DFT results

orthorhombic Ti$_5$Nb (#38) was studied in r2SCAN+D3(BJ)-ATM, where its electronic density of states near the Fermi level (within about 0.2 eV) equals 1.188 states/eV per atom. Within r2SCAN, the (110) face of tetragonal MnAuAg (#107) (film thickness 9.4 Å) is found to have an electronic density of states near the Fermi level (within about 0.2 eV) of 0.485 states/eV per atom, a spin polarisation of the electronic states near the Fermi level of -28.77 % and a largest on-site spin moment of 4.443 μB. The (110) face of orthorhombic ScPd (#63) (film thickness 9.4 Å) was studied in r2SCAN+D3(BJ)-ATM, where its electronic density of states near the Fermi level (within about 0.2 eV) equals 0.787 states/eV per atom. The (11$\bar{2}$0) face of hexagonal HfPdNiAl (#187) (film thickness 8.3 Å) was studied in PBEsol, where its electronic density of states near the Fermi level (within about 0.2 eV) equals 0.652 states/eV per atom. rhombohedral YTaN$_2$ (#166) was studied in N12, where its electronic density of states near the Fermi level (within about 0.2 eV) equals 0.346 states/eV per atom and its average band velocity magnitude at E$_F$ equals 6.162 10⁵ m/s. The (100) surface of BaPdGe3 (I4mm) (9.1 Å film) was studied in optB88-vdW (remark: doubtful), where its electronic density of states near the Fermi level (within about 0.2 eV) equals 0.402 states/eV per atom. Ta5W (Cmmm) was studied in r2SCAN, where its electronic density of states near the Fermi level (within about 0.2 eV) equals 1.062 states/eV per atom. The (110) face of tetragonal Y$_5$PdIn$_4$ (#123) (film thickness 5.0 Å) was studied in LDA, where its electronic density of states near the Fermi level (within about 0.2 eV) equals 0.968 states/eV per atom.